Simulation summary

| Compound | Symmetry | Theory | r2SCAN+SOC band gap [eV] |
|---|---|---|---|
| Sr3(AsO4)2 | P21/c | r²SCAN with spin–orbit coupling | 4.59 |
| Bi2TeSI2 | Pm | r²SCAN with spin–orbit coupling | 0.68 |
| CsHf2Br9 | P2/c | r²SCAN with spin–orbit coupling | 3.34 |
| Cs3KAg2As2 | Pm | r²SCAN with spin–orbit coupling | 1.27 |